Calculated properties

Task: estimate the transition-state theory on rev-vdW-DF2//r²SCAN+rVV10 (no better than guessing on published processes) result for the initial uptake of bis(ethylcyclopentadienyl)ruthenium after the inhibitor bis(dimethylamino)dimethylsilane (100 Pa; a layer with a one-molecule gap in each cell wherever it stays, which leaves SiOCH with none) on bare W(110) surface versus a methylated amorphous SiO2 surface used to model SiOCH, with 2.8 Si-CH3 and 1.4 OH per nm² (under 10 Pa of precursor) (remark: this method missed its lab check on sticking probabilities; first steps on ideal surfaces, not a film's selectivity; one patch of a glass that a learned potential made; the slab may have a lower form; this approach missed its lab check on selectivity; uptake on SiOCH may be too high; uptake on W(110) may be too high).
Answer: log10[uptake rate on W(110) / uptake rate on SiOCH] at 250 °C 17.8 and log10[uptake rate on W(110) / uptake rate on SiOCH] at 350 °C 15.0